YBiO3 (space group R-3)
functional: MS0
volume: 16 Å³/atom

Pt5Se7Te3 (space group Cm), sheet, 1 layer
functional: mBEEF
remark: doubtful
electron affinity: 4.7 eV